Calculated properties

Compound  Case  Theory  Remark  Result
cubic SiC (3C, F-43m) doped with 4.5×10²⁰ cm⁻³ Ga (0.926% of the Si sites)  regularly spaced neutral dopants, constrained to the pristine r2SCAN cell, no SO coupling  TASK on r2SCAN geometries  not checked against measurements  shift of the valence band edge on doping (aligned at the host's cores) 0.072 eV; spectral weight kept by the valence band edge 85 %; share of the valence band edge on Ga 2.9 %; shift of the conduction band edge on doping (aligned at the host's cores) 0.034 eV; spectral weight kept by the conduction band edge 99 %; share of the conduction band edge on Ga 0.6 %
SiGe (F-43m) with Sn on 0.926% of the Ge sites (2.2×10²⁰ cm⁻³)  ordered alloy, periodic array of neutral dopants, at the undoped r2SCAN lattice, no spin-orbit coupling  LAK on r2SCAN geometries  not checked against measurements  shift of the valence band edge on doping (aligned at the host's cores) 0.007 eV; spectral weight kept by the valence band edge 99 %; share of the valence band edge on Sn 1.0 %; shift of the conduction band edge on doping (aligned at the host's cores) 0.001 eV; spectral weight kept by the conduction band edge 100 %; share of the conduction band edge on Sn 0.6 %
SnO2 (P42/mnm) doped on the Sn site at an atomic ratio Ta/(Ta + Sn) = 2.08% (5.7×10²⁰ cm⁻³)  regularly spaced neutral dopants, constrained to the pristine r2SCAN cell, no SO coupling  r2SCAN  not checked against measurements  shift of the valence band edge on doping (aligned at the host's cores) -0.020 eV; spectral weight kept by the valence band edge 98 %; share of the valence band edge on Ta 0.0 %; shift of the conduction band edge on doping (aligned at the host's cores) 0.033 eV; spectral weight kept by the conduction band edge 99 %; share of the conduction band edge on Ta 0.6 %
In-doped SiGe (F-43m, 3.7×10²⁰ cm⁻³, 1.56% of Si sites substituted)  atomically ordered alloy, neutral dopants on a regular lattice, r2SCAN cell of the dopant-free crystal, SOC off  r2SCAN  not checked against measurements  shift of the valence band edge on doping (aligned at the host's cores) 0.111 eV; spectral weight kept by the valence band edge 87 %; share of the valence band edge on In 4.4 %; shift of the conduction band edge on doping (aligned at the host's cores) 0.025 eV; spectral weight kept by the conduction band edge 99 %; share of the conduction band edge on In 0.5 %
InGaZnO4:Si (R3m, 11.1% substitution on the Ga site, [Si] = 1.4×10²¹ cm⁻³)  crystal with separate Ga and Zn layers, neutral dopants in a periodic supercell, undoped r2SCAN lattice parameters, without SOC  TASK on r2SCAN geometries  not checked against measurements  shift of the valence band edge on doping (aligned at the host's cores) -0.082 eV; spectral weight kept by the valence band edge 97 %; share of the valence band edge on Si 0.1 %; shift of the conduction band edge on doping (aligned at the host's cores) -0.102 eV; spectral weight kept by the conduction band edge 99 %; share of the conduction band edge on Si 1.3 %
InAs:Mg (F-43m, [Mg] = 1.1×10²¹ cm⁻³, 6.25% of the In sublattice)  non-SOC calculation, ordered array of charge-neutral dopants, undoped r2SCAN+rVV10 cell parameters  r2SCAN  not checked against measurements  shift of the valence band edge on doping (aligned at the host's cores) 0.042 eV; spectral weight kept by the valence band edge 99 %; share of the valence band edge on Mg 0.4 %; shift of the conduction band edge on doping (aligned at the host's cores) 0.203 eV; spectral weight kept by the conduction band edge 96 %; share of the conduction band edge on Mg 1.0 %
S-doped InAs (F-43m, 6.6×10²⁰ cm⁻³, 3.7% of As sites substituted)  non-SOC calculation, ordered array of charge-neutral dopants, undoped r2SCAN+rVV10 cell parameters  r2SCAN  not checked against measurements  shift of the valence band edge on doping (aligned at the host's cores) -0.070 eV; spectral weight kept by the valence band edge 96 %; share of the valence band edge on S 1.1 %; shift of the conduction band edge on doping (aligned at the host's cores) -0.122 eV; spectral weight kept by the conduction band edge 97 %; share of the conduction band edge on S 2.0 %
Re-substituted 2H-MoSe2 (P63/mmc, 2% of Mo replaced, N_Re = 3.2×10²⁰ cm⁻³)  layered bulk, neutral dopants in a periodic supercell, undoped r2SCAN+rVV10 lattice parameters, without SOC  r2SCAN on r2SCAN+rVV10 geometries  not checked against measurements  shift of the valence band edge on doping (aligned at the host's cores) -0.018 eV; spectral weight kept by the valence band edge 99 %; share of the valence band edge on Re 1.0 %; shift of the conduction band edge on doping (aligned at the host's cores) -0.031 eV; spectral weight kept by the conduction band edge 95 %; share of the conduction band edge on Re 6.6 %
InP:S (F-43m, [S] = 1.2×10²¹ cm⁻³, 6.25% of the P sublattice)  non-SOC calculation, ordered array of charge-neutral dopants, undoped r2SCAN+rVV10 cell parameters  LAK on r2SCAN geometries  not checked against measurements  shift of the valence band edge on doping (aligned at the host's cores) -0.119 eV; spectral weight kept by the valence band edge 96 %; share of the valence band edge on S 2.2 %; shift of the conduction band edge on doping (aligned at the host's cores) -0.209 eV; spectral weight kept by the conduction band edge 95 %; share of the conduction band edge on S 3.6 %
Mg-doped InAs (F-43m, 2.8×10²⁰ cm⁻³, 1.56% of In sites substituted)  non-SOC calculation, ordered array of charge-neutral dopants, undoped r2SCAN+rVV10 cell parameters  r2SCAN  not checked against measurements  shift of the valence band edge on doping (aligned at the host's cores) 0.016 eV; spectral weight kept by the valence band edge 99 %; share of the valence band edge on Mg 0.1 %; shift of the conduction band edge on doping (aligned at the host's cores) 0.051 eV; spectral weight kept by the conduction band edge 98 %; share of the conduction band edge on Mg 0.2 %
InGaZnO4 (R3m) with Ti on 11.1% of the In sites (1.4×10²¹ cm⁻³)  crystal with Ga and Zn in separate layers, periodic array of neutral dopants, at the undoped r2SCAN lattice, no spin-orbit coupling  LAK on r2SCAN geometries  not checked against measurements; its carriers are neither clearly free nor bound  shift of the valence band edge on doping (aligned at the host's cores) 0.007 eV; spectral weight kept by the valence band edge 99 %; share of the valence band edge on Ti 0.1 %; spin splitting of the valence band edge (minority minus majority) 0.000 eV; shift of the conduction band edge on doping (aligned at the host's cores) 0.094 eV; spectral weight kept by the conduction band edge 96 %
C-doped InP (F-43m, 7.3×10²⁰ cm⁻³, 3.7% of P sites substituted)  non-SOC calculation, ordered array of charge-neutral dopants, undoped r2SCAN+rVV10 cell parameters  TASK on r2SCAN geometries  not checked against measurements  shift of the valence band edge on doping (aligned at the host's cores) 0.056 eV; spectral weight kept by the valence band edge 98 %; share of the valence band edge on C 3.4 %; shift of the conduction band edge on doping (aligned at the host's cores) -0.165 eV; spectral weight kept by the conduction band edge 84 %; share of the conduction band edge on C 5.9 %
SnO2 (P42/mnm) with Ti on 4.17% of the Sn sites (1.1×10²¹ cm⁻³)  periodic array of neutral dopants, at the undoped r2SCAN lattice, no spin-orbit coupling  TASK on r2SCAN geometries  not checked against measurements  shift of the valence band edge on doping (aligned at the host's cores) 0.038 eV; spectral weight kept by the valence band edge 99 %; share of the valence band edge on Ti 0.0 %; shift of the conduction band edge on doping (aligned at the host's cores) 0.144 eV; spectral weight kept by the conduction band edge 95 %; share of the conduction band edge on Ti 0.6 %
SnO2 (P42/mnm) doped on the Sn site at an atomic ratio Ta/(Ta + Sn) = 3.12% (8.6×10²⁰ cm⁻³)  regularly spaced neutral dopants, constrained to the pristine r2SCAN cell, no SO coupling  HSE06 on r2SCAN geometries  not checked against measurements  shift of the valence band edge on doping (aligned at the host's cores) -0.031 eV; spectral weight kept by the valence band edge 99 %; share of the valence band edge on Ta 0.0 %; shift of the conduction band edge on doping (aligned at the host's cores) -0.028 eV; spectral weight kept by the conduction band edge 98 %; share of the conduction band edge on Ta 0.7 %
SnO2 (P42/mnm) doped on the Sn site at an atomic ratio P/(P+Sn) of 4.17% (1.1×10²¹ cm⁻³)  regularly spaced neutral dopants, constrained to the pristine r2SCAN cell, no SO coupling  r2SCAN  not checked against measurements  shift of the valence band edge on doping (aligned at the host's cores) 0.108 eV; spectral weight kept by the valence band edge 86 %; share of the valence band edge on P 0.0 %; shift of the conduction band edge on doping (aligned at the host's cores) -0.224 eV; spectral weight kept by the conduction band edge 96 %; share of the conduction band edge on P 2.7 %
3C-SiC:As (F-43m, [As] = 1.8×10²¹ cm⁻³, 3.7% of C sites)  regularly spaced neutral dopants, constrained to the pristine r2SCAN cell, no SO coupling  r2SCAN  not checked against measurements  shift of the valence band edge on doping (aligned at the host's cores) 0.119 eV; spectral weight kept by the valence band edge 82 %; share of the valence band edge on As 13 %; shift of the conduction band edge on doping (aligned at the host's cores) -0.142 eV; spectral weight kept by the conduction band edge 97 %; share of the conduction band edge on As 3.0 %
O-doped GaAs (F-43m, 6.9×10²⁰ cm⁻³, 3.12% of As sites substituted)  regularly spaced neutral dopants, constrained to the pristine r2SCAN cell, no SO coupling  HSE06 on r2SCAN geometries  not checked against measurements; its carriers are neither clearly free nor bound  shift of the valence band edge on doping (aligned at the host's cores) -0.079 eV; spectral weight kept by the valence band edge 92 %; share of the valence band edge on O 1.0 %
ZnO (P63mc) with Nb on 2.78% of the Zn sites (1.2×10²¹ cm⁻³)  periodic array of neutral dopants, at the undoped r2SCAN lattice, site symmetry m, no spin-orbit coupling  r2SCAN  not checked against measurements; another form is close in energy, and other methods may prefer it; dopant states pin the Fermi level, so the carrier count is an estimate  shift of the valence band edge on doping (aligned at the host's cores) -0.022 eV; spectral weight kept by the valence band edge 85 %; share of the valence band edge on Nb 0.1 %; spin splitting of the valence band edge (minority minus majority) 0.003 eV; shift of the conduction band edge on doping (aligned at the host's cores) -0.019 eV; spectral weight kept by the conduction band edge 97 %
cubic SiC (3C, F-43m) doped with 7.6×10²⁰ cm⁻³ Sn (1.56% of the C sites)  regularly spaced neutral dopants, constrained to the pristine r2SCAN cell, no SO coupling  LAK on r2SCAN geometries  not checked against measurements  shift of the valence band edge on doping (aligned at the host's cores) -0.132 eV; spectral weight kept by the valence band edge 83 %; share of the valence band edge on Sn 1.4 %; shift of the conduction band edge on doping (aligned at the host's cores) -0.040 eV; spectral weight kept by the conduction band edge 97 %; share of the conduction band edge on Sn 2.0 %
Zr-doped ZnO (P63mc, 6.25% of Zn sites substituted, 2.6×10²¹ cm⁻³)  regularly spaced neutral dopants, constrained to the pristine r2SCAN cell, no SO coupling  HSE06 on r2SCAN geometries  not checked against measurements  shift of the valence band edge on doping (aligned at the host's cores) 0.007 eV; spectral weight kept by the valence band edge 68 %; share of the valence band edge on Zr 0.1 %; shift of the conduction band edge on doping (aligned at the host's cores) -0.520 eV; spectral weight kept by the conduction band edge 94 %; share of the conduction band edge on Zr 2.4 %
C-doped GaAs (F-43m, 8.1×10²⁰ cm⁻³, 3.7% of Ga sites substituted)  regularly spaced neutral dopants, constrained to the pristine r2SCAN cell, no SO coupling  LAK on r2SCAN geometries  not checked against measurements  shift of the valence band edge on doping (aligned at the host's cores) -0.022 eV; spectral weight kept by the valence band edge 97 %; share of the valence band edge on C 0.5 %
Tl-substituted R3m InGaZnO4 (In-site fraction 6.25%, dopant density 7.7×10²⁰ cm⁻³)  crystal with separate Ga and Zn layers, neutral dopants in a periodic supercell, undoped r2SCAN lattice parameters, without SOC  TASK on r2SCAN geometries  not checked against measurements  shift of the valence band edge on doping (aligned at the host's cores) 0.003 eV; spectral weight kept by the valence band edge 100 %; share of the valence band edge on Tl 0.1 %; shift of the conduction band edge on doping (aligned at the host's cores) -0.138 eV; spectral weight kept by the conduction band edge 95 %; share of the conduction band edge on Tl 9.3 %
germanium (space group Fd-3m) substitutionally doped with thallium to 3.4×10²⁰ atoms/cm³ (0.781 atomic percent)  regularly spaced neutral dopants, constrained to the pristine r2SCAN cell, no SO coupling, CBM assigned to the L point  TASK on r2SCAN geometries  not checked against measurements  shift of the valence band edge on doping (aligned at the host's cores) 0.115 eV; spectral weight kept by the valence band edge 90 %; share of the valence band edge on Tl 3.5 %; shift of the conduction band edge on doping (aligned at the host's cores) 0.025 eV; spectral weight kept by the conduction band edge 97 %; share of the conduction band edge on Tl 0.3 %
InGaZnO4:Ti (R3m, 25% substitution on the In site, [Ti] = 3.1×10²¹ cm⁻³)  crystal with separate Ga and Zn layers, neutral dopants in a periodic supercell, undoped r2SCAN lattice parameters, without SOC  r2SCAN  not checked against measurements; dopant states pin the Fermi level, so the carrier count is an estimate  shift of the valence band edge on doping (aligned at the host's cores) 0.021 eV; spectral weight kept by the valence band edge 98 %; share of the valence band edge on Ti 0.1 %; spin splitting of the valence band edge (minority minus majority) 0.000 eV; shift of the conduction band edge on doping (aligned at the host's cores) 0.236 eV; spectral weight kept by the conduction band edge 91 %
SiGe:Sb (F-43m, [Sb] = 1.5×10²¹ cm⁻³, 6.25% of the Si sublattice)  atomically ordered alloy, neutral dopants on a regular lattice, r2SCAN cell of the dopant-free crystal, SOC off  TASK on r2SCAN geometries  not checked against measurements  shift of the valence band edge on doping (aligned at the host's cores) -0.082 eV; spectral weight kept by the valence band edge 98 %; share of the valence band edge on Sb 5.4 %; shift of the conduction band edge on doping (aligned at the host's cores) -0.139 eV; spectral weight kept by the conduction band edge 97 %; share of the conduction band edge on Sb 8.3 %
SnO2 (P42/mnm) with Si on 2.08% of the Sn sites (5.7×10²⁰ cm⁻³)  periodic array of neutral dopants, at the undoped r2SCAN lattice, no spin-orbit coupling  LAK on r2SCAN geometries  not checked against measurements  shift of the valence band edge on doping (aligned at the host's cores) 0.099 eV; spectral weight kept by the valence band edge 78 %; share of the valence band edge on Si 0.0 %; shift of the conduction band edge on doping (aligned at the host's cores) -0.031 eV; spectral weight kept by the conduction band edge 100 %; share of the conduction band edge on Si 0.7 %
In2O3 (Ia-3) doped with lanthanum to 9.5×10²⁰ cm⁻³ (3.12% of the indium sites)  neutral dopants periodically arranged on sites of symmetry 2 with 6-fold oxygen coordination, undoped lattice constants from r2SCAN, SOC omitted  LAK on r2SCAN geometries  not checked against measurements; another form is close in energy, and other methods may prefer it  shift of the valence band edge on doping (aligned at the host's cores) -0.021 eV; spectral weight kept by the valence band edge 96 %; share of the valence band edge on La 1.6 %; shift of the conduction band edge on doping (aligned at the host's cores) 0.115 eV; spectral weight kept by the conduction band edge 94 %; share of the conduction band edge on La 0.3 %
InP:Si (F-43m, [Si] = 1.2×10²¹ cm⁻³, 6.25% of the P sublattice)  non-SOC calculation, ordered array of charge-neutral dopants, undoped r2SCAN+rVV10 cell parameters  TASK on r2SCAN geometries  not checked against measurements  shift of the valence band edge on doping (aligned at the host's cores) 0.255 eV; spectral weight kept by the valence band edge 88 %; share of the valence band edge on Si 8.4 %; shift of the conduction band edge on doping (aligned at the host's cores) 0.173 eV; spectral weight kept by the conduction band edge 96 %; share of the conduction band edge on Si 1.8 %
germanium (space group Fd-3m) substitutionally doped with carbon to 3.4×10²⁰ atoms/cm³ (0.781 atomic percent)  regularly spaced neutral dopants, constrained to the pristine r2SCAN cell, no SO coupling, CBM assigned to the L point  LAK on r2SCAN geometries  not checked against measurements  shift of the valence band edge on doping (aligned at the host's cores) -0.009 eV; spectral weight kept by the valence band edge 98 %; share of the valence band edge on C 0.5 %; shift of the conduction band edge on doping (aligned at the host's cores) -0.057 eV; spectral weight kept by the conduction band edge 92 %; share of the conduction band edge on C 1.0 %
Ca-substituted R3m InGaZnO4 (Zn-site fraction 6.25%, dopant density 7.7×10²⁰ cm⁻³)  crystal with separate Ga and Zn layers, neutral dopants in a periodic supercell, undoped r2SCAN lattice parameters, without SOC  TASK on r2SCAN geometries  not checked against measurements  shift of the valence band edge on doping (aligned at the host's cores) -0.039 eV; spectral weight kept by the valence band edge 93 %; share of the valence band edge on Ca 0.3 %; shift of the conduction band edge on doping (aligned at the host's cores) 0.045 eV; spectral weight kept by the conduction band edge 98 %; share of the conduction band edge on Ca 0.1 %
Mg-doped InAs (F-43m, 6.6×10²⁰ cm⁻³, 3.7% of In sites substituted)  non-SOC calculation, ordered array of charge-neutral dopants, undoped r2SCAN+rVV10 cell parameters  r2SCAN  not checked against measurements  shift of the valence band edge on doping (aligned at the host's cores) 0.030 eV; spectral weight kept by the valence band edge 99 %; share of the valence band edge on Mg 0.3 %; shift of the conduction band edge on doping (aligned at the host's cores) 0.106 eV; spectral weight kept by the conduction band edge 97 %; share of the conduction band edge on Mg 0.4 %
Si3Ge (P-4m2) with In on 12.5% of the Ge sites (1.5×10²¹ cm⁻³)  ordered alloy, periodic array of neutral dopants, at the undoped r2SCAN lattice, no spin-orbit coupling  LAK on r2SCAN geometries  not checked against measurements  shift of the valence band edge on doping (aligned at the host's cores) 0.312 eV; spectral weight kept by the valence band edge 84 %; share of the valence band edge on In 11 %; shift of the conduction band edge on doping (aligned at the host's cores) 0.114 eV; spectral weight kept by the conduction band edge 96 %; share of the conduction band edge on In 4.9 %